DFT results

With PET-MAD-S 1.6 (machine-learned potential), we obtain for the (010) surface plane of PtGeTe in Pca21 (6.3 Å thick film) a surface energy of 0.55 J/m2.

Calculations on Y8Ge3PS4 in R-3m with TM yield a density of states within about 0.4 eV of the Fermi level of 0.222 states/eV per atom.

Calculations on a Cd atom occupying an In lattice site (Cd_In) in LaPd3In2 in P63/mmc (25% Cd-doped) with GGA-PBEsol yield a density of states within about 0.4 eV of the Fermi level of 0.525 states/eV per atom.

With HSEsol, we obtain for the (100) surface plane of GeSc2Te4 in I-4m2 (5.8 Å thick film) a calculated smallest direct gap of 1.801 eV.